DFT results

With r²SCAN, we obtain for Y2IrAuAl4 (space group Amm2) a 3p-projected electron count per Al site in the occupied bands of 2.3 and a barycentre of the filled part of the Al 3p band referenced to the Fermi energy of -3.06 eV. Calculations on Np$_2$Co$_2$In (space group P4/mbm) with r²SCAN yield a 5s-projected electron count per In site in the occupied bands of 1.0, a barycentre of the filled part of the In 5s band referenced to the Fermi energy of -5.77 eV, a 5p-projected electron count per In site in the occupied bands of 1.9 and a barycentre of the filled part of the In 5p band referenced to the Fermi energy of -2.34 eV. Calculations on Ba$_2$Zn$_3$Sn$_4$Ge (space group P$\bar{4}$m2) with r²SCAN yield an interband imaginary permittivity ε″ at 0.5 eV of 38, an interband imaginary permittivity ε″ at 0.75 eV of 23, an interband imaginary permittivity ε″ at 1 eV of 22, an interband imaginary permittivity ε″ at 1.25 eV of 21, an interband imaginary permittivity ε″ at 1.5 eV of 24 and an interband imaginary permittivity ε″ at 2 eV of 22. Calculations on ScTiSb (space group P4/nmm) with r²SCAN yield a magnetic moment per atom of 0.0 Bohr magnetons per atom.